First-principles data

monoclinic zirconium oxide; r2SCAN meta-GGA; lowest optical-branch frequency at the BZ center (negative for an imaginary mode) 103.0 1/cm; mean κ$_{lat}$ (T = 300 K) 10.61 W/m-K; average lattice thermal conductivity of the isotopically pure crystal at room temperature 10.72 W/m-K; vs experiment: thermal conductivity = 7.1 W/(m K) (monoclinic, ceramic, 298 K)
Sn$_3$Ge$_8$Pb [P3m1, No. 156]; r2SCAN meta-GGA; lowest optical-branch frequency at the BZ center (negative for an imaginary mode) 27.54 1/cm
ordered Zn$_{0.5}$Cd$_{0.5}$Se [P-4m2, No. 115]; vdW-DF-C09; lowest optical-branch frequency at the BZ center (negative for an imaginary mode) 32.77 1/cm
Pb$_4$GeS$_3$Se$_2$ [I4mm, No. 107]; DFT (PBEsol); lowest optical-branch frequency at the BZ center (negative for an imaginary mode) -90.00 1/cm